Calculated properties

the reaction Rh(hfac)(CO)2* → Rh(CO)2* + hfac* on Rh(111) precovered with 2.5 I per nm², 1.57 nm² cell, hfac: hexafluoroacetylacetonate by RPBE//rev-vdW-DF2 (remark: the barrier may be too high, as the path starts above the reactants' lowest state; the reactant is unbound in this method, so this means little) → activation energy (Ea) relative to the adsorbed reactant state 0.77 eV
amorphous In-Ga-O with In:Ga = 1:5, O atom (bonded to 3 Ga; 3.82 Å from the defect) at interstitial H (charge +1; as a hydroxyl; nearest metals Ga at 2.3 Å, In at 2.4 Å, Ga at 2.5 Å, In at 2.7 Å and Ga at 2.8 Å) by r2SCAN meta-GGA (remark: not checked against measurements; a learned potential made the glass; without the cell's charged background, about 0.2 eV higher per unit of positive charge; with the core hole its sign may differ) → initial-state O 1s core-level shift (CLS) from the mean O binding energy in the defect-free film 0.41 eV, defect-induced initial-state shift in the O 1s binding energy of the same atom 0.09 eV
cubic Pd (Fm-3m, No. 225), P–vacancy complex, vacancies in equilibrium, under 1 bar each of PH3 and H2, if no compound forms by r2SCAN meta-GGA (remark: not checked against measurements; run without spin, though r2SCAN would give the crystal moments; beyond the dilute limit, so only a formal value) → log10 of the phosphorus solubility (atoms per host atom) at 100 °C 16.7, log10 of the phosphorus solubility (atoms per host atom) at 400 °C 10.3, log10 of the phosphorus solubility (atoms per host atom) at 800 °C 7.5
aluminum vacancy near the interface of (0001)-oriented Al0.25Ga0.75N with Al2O3, 6.0 Å into the Al0.25Ga0.75N from interface 1, the Ga face, (0001), of Al0.25Ga0.75N against Al2O3, at a site bonded to 4 N by HSE06 hybrid DFT (remark: one site in one model; this method missed its lab check) → Et − Ev (0/-1), Al0.25Ga0.75N 1.57 eV, conduction band minimum of Al0.25Ga0.75N minus the (0/-1) charge transition level 2.15 eV, trap energy ET − EV for the 0/-1 transition, with respect to the a-Al2O3 valence band 1.77 eV, CTL (0/-1) depth below the a-Al2O3 CBM 3.67 eV, Et − Ev (-1/-2), Al0.25Ga0.75N 2.04 eV, conduction band minimum of Al0.25Ga0.75N minus the (-1/-2) charge transition level 1.67 eV
interstitial Fe near the interface of SiO2 on Si(001) (model 2), 1.5 Å into the Si from interface 1, bonded to 4 O at charge +2, bonded to 6 Si at charge -2, Fermi level at the VBM of Si, against bcc Fe by HSE06 hybrid DFT (remark: one site in one model; includes a wider rearrangement of the stack; a hybrid's energy for a metal is a doubtful reference; not checked against measurements) → formation energy of the -1 charge state 3.89 eV
amorphous In-Zn oxide (In:Zn = 2:1), O atom (neighbours In at 2.06 Å (which has 5 O), In at 2.18 Å (6 O), In at 2.19 Å (5 O), In at 2.25 Å (5 O); 2.39 Å from the defect) at an O vacancy holding two H (charge 0; as two H on metals; the missing O was bonded to 4 In; nearest metals In at 1.9 Å, In at 2.1 Å, In at 2.4 Å, In at 2.6 Å and In at 3.4 Å) by LAK ΔSCF on r2SCAN geometries (remark: not checked against measurements; a learned potential made the glass) → EB(O 1s) − ⟨EB(O 1s, defect-free film)⟩ 0.31 eV
amorphous La2Hf2O7, reaction Hf-O + NH3 → Hf-NH2 + H-O of one molecule with one Hf-O bond, at one 2.02 Å bond picked as typical, with the attacked Hf bonded to 6 O, and the leaving O to 2 Hf and 1 La at angles of 104° and 138° to the bond, in the product by r2SCAN+rVV10 (remark: a learned potential made the glass; other bonds change too; the attacked bond doesn't fully break) → Bader charge on the attacked Hf atom 2.60 e, Bader charge on the leaving O atom -1.37 e, atoms-in-molecules (AIM) net charge of the molecule's nitrogen -1.39 e, Bader charge of the transferred hydrogen 0.64 e
(001) facet of monoclinic HfO2 hydroxylated to 7.6 bridging OH sites per nm², band of the Hf-Cl stretch of Cl bonded to Hf (the higher in wavenumber of 2 such; one mode per cell) at the reacting site before the step O-H* + O-HfCl3* → (O)2HfCl2* + HCl (earlier: HfCl4 binds at O-H and loses Cl as HCl; one surface proton had also moved), 1.1 nm² cell by r2SCAN+rVV10 → average interatomic distance in the bonds that stretch 2.376 Å, longitudinal Cartesian force constant between the bonded atoms 10.5 eV/Å²
In-Ga-Zn oxide (amorphous, 3:2:1 metal atomic ratio), O atom (bonded to 1 In, 1 Ga and 1 Zn; 3.86 Å from the defect) at interstitial H (charge -1; as a hydroxyl; nearest metals Ga at 2.3 Å, Ga at 2.6 Å, Zn at 2.6 Å, Ga at 2.7 Å and In at 2.9 Å) by LAK on r2SCAN geometries (remark: such values missed their lab check; a learned potential made the glass; it may ionize in a larger cell; metals trap two of the electrons, and in HSE06 such forms are almost never as stable as charge +1) → ¹⁷O NMR quadrupolar coupling parameter C_Q 5.18 MHz
MgCp2 adsorbed on bare GaN(10-10), coverage 1.01 per nm², intact by rev-vdW-DF2//r2SCAN+rVV10 (remark: not checked against measurements; partly dissociated, with a bond stretched by over 18%) → adsorption energy (negative if bound) -2.74 eV
additional C atom in a-Ta2N, in one cell, at the most stable site, with nearby atoms Ta 2.18, Ta 2.21, Ta 2.29, Ta 2.41, Ta 2.43, Ta 2.53, Ta 2.73 Å away by r2SCAN meta-GGA (remark: a most stable site has a host atom moved to another place, and a lower one may have been missed; a learned potential made the glass) → Bader charge on C -1.80 e, estimated partial volume per C atom 1.1 Å^3, largest shift in a host atom's position (one nitrogen atom) 2.83 Å
beta-Ga2O3 (C2/m), Au on Ga's site, charge +1, spin 1/2, on the Ga site with 6 O at a mean 2.00 Å, about C1 symmetry, nucleus: Ga with 6 O at 1.91 to 2.15 Å, 3.13 Å from the atom with the most spin by DD-PBE0 on HSE06 geometries (remark: the isotropic part lacks core polarization) → isotropic hyperfine parameter a(⁶⁹Ga) -37.3 MHz, ⁶⁹Ga anisotropic hyperfine parameter b (A∥ = a + 2b) 0.77 MHz
4H-SiC (P6_3mc, No. 186), Ti_Si-O_i pair, 4H polytype, charge +1, Cs symmetry by RPBE at r2SCAN's lattice → bond length r(O–C) in the defect centre 1.379 Å
amorphous In-Zn-O with In:Zn = 1:2, Zn atom (with a share of the trapped electrons; neighbours O at 1.94, 1.98 and 2.02 Å; nearest metal Zn at 2.42 Å; 2.9 Å from the defect) at an O vacancy holding one H (charge -1; as H on metal; the missing O was bonded to 3 In and 2 Zn; nearest metals In at 1.8 Å, Zn at 2.1 Å, In at 2.3 Å, In at 2.8 Å and Zn at 2.9 Å) by HSE06 ΔSCF on r2SCAN geometries (remark: not checked against measurements; a learned potential made the glass; it may ionize in a larger cell; metals trap two of the electrons, and in HSE06 such forms are almost never as stable as charge +1; without the cell's charged background, about 0.2 eV higher per unit of positive charge) → EB(Zn 2p) − ⟨EB(Zn 2p, defect-free film)⟩ -0.16 eV
clean Ge(100)-p(2×2) surface with asymmetric dimers, surface Ge atom (bonded to 3 Ge, and to Zr of the adsorbate; 0.2 Å below the adsorbate-free surface's top heavy atom; one of 2 alike) beside intact adsorbed Zr(NMe2)4, coverage 0.78 per nm² by r2SCAN on r2SCAN+rVV10 geometries → ground-state Bader charge of Ge -0.22 e, Bader charge of Ge with the core hole (hole charge included) -0.46 e
the gas-phase ligand exchange Co(CH2CHCH2)(CO)3 + SiH(CH3)3 → CoH(CO)3 + Si(CH2CHCH2)(CH3)3 by r2SCAN-D4//ωB97X-D3(BJ) (remark: not checked against measurements) → heat of reaction ΔH at 298 K 89.3 kJ mol⁻¹
cleavage of the Al–P bond by HF in water for the Al(OH)2(H2O)-PH2 cluster model of AlP, 3 further explicit waters, etchant at 1 mol/L, an alternative to the lowest path found, direct path with no adduct by PBE0-D3(BJ)/SMD//B3LYP-D4 (remark: this method missed its lab check; the metal has fewer neighbors than in many solids, so may react far more easily than its film; the metal may hold too few waters; ωB97M-V's barriers on metals are below measured ones) → effective activation Gibbs energy at 25 °C (maximum rise above the lowest preceding minimum, reactants included) 38.3 kJ mol⁻¹
gas-phase reaction Al(CH3O)2(CH3) + CH3OH → Al(CH3O)3 + CH4 by ωB97X-D3(BJ) → new Al–O bond length in the first product 1.68 Å, Mayer bond index for the Al-O bond formed in the first product 1.18, charge on Al in the first product from Hirshfeld population analysis 0.71 e, length of the new hydrogen–carbon bond in the second reaction product 1.10 Å, H-C Mayer BO (bond formed, product 2) 1.00
unpassivated Al(111) surface, reaction Si2H6 → SiH3* + SiH3* (dissociative adsorption), 1.10 nm² cell by r2SCAN+rVV10 (remark: not checked against measurements) → pre-reaction adsorption energy, negative when bound -0.29 eV, energy of the product at the best site found, relative to the separated reactants -0.35 eV
In-Ga-Zn oxide (amorphous, 10:1:1 metal atomic ratio), In atom (bonded to 6 O; 3.16 Å from the defect) at interstitial H (charge -1; as a hydroxyl; nearest metals Ga at 2.4 Å, In at 2.6 Å, In at 2.7 Å, In at 2.7 Å and In at 3.2 Å) by HSE06 on r2SCAN geometries (remark: such values missed their lab check, which had only other elements; a learned potential made the glass; metals trap two of the electrons, and in HSE06 such forms are almost never as stable as charge +1; includes a lasting rearrangement of the glass) → ¹¹⁵In NMR quadrupolar coupling parameter C_Q -146 MHz
diamond (C), Be_C-O_C pair, net spin 1 μB at charge +1 and 0 μB at charge 0 by r2SCAN meta-GGA (remark: such values missed their lab check) → Franck–Condon relaxation energy in charge state +1 after a vertical transition from charge state 0 0.14 eV, Huang–Rhys factor in charge state +1, starting from the geometry of charge state 0 1.4, effective vibrational energy ħΩ of the charge +1 state along the +1/0 configuration coordinate 100 meV, Franck–Condon relaxation energy in charge state 0 after a vertical transition from charge state +1 0.25 eV, Huang–Rhys factor in charge state 0, starting from the geometry of charge state +1 2.1, effective vibrational energy ħΩ of the charge 0 state along the +1/0 configuration coordinate 117 meV
hydrogenated amorphous silicon carbide (SiC:H) with 42% H (modelled as Si40C44H60), reaction Si-C + HBr → Si-Br + H-C of one molecule with one Si-C bond, at one 1.92 Å bond picked as typical, with the attacked Si bonded to 4 C, and the leaving C to 2 H and 2 Si at angles of 103°, 109° and 120° to the bond, at the transition state by r2SCAN+rVV10 (remark: the glass is a bond-switching model; other bonds change too; the highest of 2 saddles; a higher saddle may lie on the way) → Bader charge on the attacked Si atom 2.61 e, Bader charge on the leaving C atom -1.26 e, atoms-in-molecules (AIM) net charge of the molecule's bromine -0.54 e, Bader charge of the transferred hydrogen 0.25 e
bare W(110), Cl atom (in Cl3W; bonded to W, and to W of the surface; one of 2 alike) of the adsorbed product of the step WCl4* → WCl3* + Cl* (earlier: WCl5 dissociates at its bond to Cl), coverage 0.88 per nm² by PBEsol ΔSCF on r2SCAN+rVV10 geometries (remark: not checked against measurements; the product may have lower forms) → Cl 2p3/2 BE shift (after adding the work function of the surface without adsorbates, reference: Cl attached to H in HCl vapor) -3.75 eV
stibnite (Sb2S3), As_Sb defect, on the 4c site with 5 S neighbours at a mean 2.70 Å, with the pure elements as reservoirs by r2SCAN+rVV10 with HSE06 band edges (remark: not checked against measurements) → midgap formation energy 0.48 eV, favoured charge state with the Fermi energy at the middle of the band gap 0.00 e